Ni10Cu2Zn4N3 (space group I4/mmm), (001) facet / the study of adsorption in HSE06+D4 (starting from r²SCAN's structures) / adsorption energy of N by HSE06+D4: 0.38 eV / adsorption energy of O by HSE06+D4: 0.33 eV / adsorption energy of N less that of O by HSE06+D4: 0.05 eV
NaLiCdSnS4 (space group Pc), (010) facet, against: water / band alignment (HSE06, as a correction to r²SCAN+rVV10) / margin for making hydrogen at pH 7 by HSE06: 0.94 eV / margin for making oxygen at pH 7 by HSE06: 0.87 eV / limiting margin for splitting neutral water by HSE06 at the most stable face: 0.87 eV